Calculations on a substitutional Bi impurity at the Si site in SrSi2-type barium disilicide (1 out of 32) with MS-PBEl (remark: doubtful: it includes the strain energy of another functional's geometry) yield a substitutional energy of 0.49 eV.

Calculations on a substitutional Cl impurity at the Br site in AuSe6Br2 (P-1) (1 out of 6) with r²SCAN+D3(BJ) yield a substitutional energy of -0.06 eV.

Calculations on Ce substituting for Sr (4-fold site) in SrHfO3 (Cmcm) (1 in 8) with PET-OMat-S (machine-learned potential) yield a substitutional energy of 0.62 eV.

Calculations on Si substituting for Ga (site 1 of 3) in In3Ga3As2Sb4 (Pmm2) (1 in 6) with HSE06 hybrid DFT (remark: doubtful: it includes the strain energy of another functional's geometry) yield a substitutional energy of 1.52 eV.

Calculations on a substitutional Sn impurity at the Al site in AuCu3-type uranium trialuminide (1 out of 24) with DFT-LDA (remark: not the ground state) yield a substitutional energy of -0.18 eV.

With PET-OMat-S (machine-learned potential), we obtain for a substitutional Co impurity at the Mn site in Ga3Ir4Mn (I4/mmm) (1 out of 4) a substitutional energy of 1.00 eV.

Calculations on a substitutional Hf impurity at the Cu site in Cu2SrO3 (Cmmm) (1 out of 12) with MACE-MPA-0 (machine-learned potential) yield a substitutional energy of -6.36 eV.

With r2SCAN meta-GGA, we obtain for a substitutional Sr impurity at the Ti site in half-Heusler PtTiGe (1 out of 8) a substitutional energy of 2.87 eV.